Compound & Space group & Case & Functional & Remark & Result \\
\hline
trigonal InN$_{3}$Y$_{2}$ & P-3m1, #164 & - & PET-MAD-S 1.6 (machine-learned potential) & - & formation enthalpy -1.32 eV per atom \\
tetragonal N$_{5}$Ti$_{2}$VW$_{2}$ & I4mm, #107 & - & PET-OMat-S (machine-learned potential) & - & lowest zone-center optical phonon frequency (negative if imaginary) -94.57 cm⁻¹ \\
Cd3SSeTe & Cc & - & DFT-PBE & doubtful: it includes the strain energy of another functional's geometry & formation enthalpy -0.56 eV per atom \\
orthorhombic N$_{3}$NbTa$_{2}$ & Pmc2$_{1}$, #26 & - & DFT-r2SCAN & doubtful: it includes the strain energy of another functional's geometry & formation enthalpy -1.38 eV per atom \\
trigonal N$_{2}$SiZn & P3m1, #156 & - & vdW-DF-cx & - & bulk modulus K 175 GPa \\
hexagonal AgO$_{3}$Sc & P6$_{3}$cm, #185 & at 4 GPa & PET-OMAD-S (machine-learned potential) & - & mean atomic volume 11.8 Å3/atom \\
monoclinic CuMg$_{3}$O$_{4}$ & C2/m, #12 & - & DFT-PBEsol & - & net spin moment 0.12 μ_B/atom \\
trigonal GeMgN$_{2}$ & P3m1, #156 & - & RPBE & - & lowest zone-center optical phonon frequency (negative if imaginary) 156.7 cm⁻¹ \\
rhombohedral CdHgSeTe & R3m, #160 & - & DFT-PBE & - & formation enthalpy -0.19 eV per atom \\
KZnErH6 & P3m1 & - & DFT-PBEsol & not the ground state & formation enthalpy -0.21 eV per atom \\
rhombohedral AsCd$_{2}$I & R-3m, #166 & +2% biaxial strain in the (10-10) plane & PET-OMat-S (machine-learned potential) & - & strain energy E$_{s}$ 3.010 meV per atom; direction-averaged in-plane stress σ$_{ip}$ (positive for tension) 0.815 GPa \\
tetragonal HfNi$_{2}$Si$_{2}$ & I4/mmm, #139 & - & DFT-PBE & - & unit-cell parameter a 3.752 Å; unit-cell edge length c 9.689 Å; density ρ 8.570 g/cm3; average nearest-neighbour interatomic distance 2.391 Å; minimum first-shell distance around Si 2.266 Å; largest Si–ligand distance in the first coordination shell 2.305 Å \\